DFT results

Within PBEsol, the band of the rock of CH3 bonded to C (mixed with the rock of CH2 bonded to C and N; the 3rd highest in wavenumber of 3 such; one mode per cell) at the reacting site after the step O-H* + Hf(NEtMe)4 → O-Hf(NEtMe)3* + HNEtMe on fully passivated Ge(100)-2×1 with one OH on each dimer atom along one side of the row and one H on each along the other (1.3 nm² surface cell) (remark: not checked against measurements; the product may have lower forms) is found to have an IR intensity per cell with the field normal to the surface of 0.0 km/mol.
Within non-spin-polarized r²SCAN+rVV10//rev-vdW-DF2, SiClF₃* → SiClF₂* + F* on NbSi₂(10-12) (remark: the same calculation in rev-vdW-DF2 missed its lab check; these minima needn't be the lowest) is found to have a ΔE‡_fwd relative to the local minimum adjoining the TS on the reactant side of 0.679 eV and a reverse activation barrier from the local minimum immediately after the transition state of 0.306 eV.